DFT results

The N–Sn complex (N_O–Sn_Si) in α-quartz silica (C1 geometry, q = 0) was studied in r2SCAN, where its bond length N-Si (at the defect) equals 1.717 Å and its net spin moment equals 1 μB.
Within r²SCAN+rVV10, a surface N atom (bonded to Si, and to W of the adsorbate; 0.1 Å below the adsorbate-free surface's top heavy atom) beside reacted WF6 (split into F4W (on N and Si) and 2 × F (on Si)) on bare β-Si3N4(0001) (coverage 0.67 per nm²) (remark: the surface is metastable, as it has a lower form; other products may be lower) is found to have a bond length N-Si of 1.80 Å and a bond length N-W (to the adsorbate) of 1.72 Å.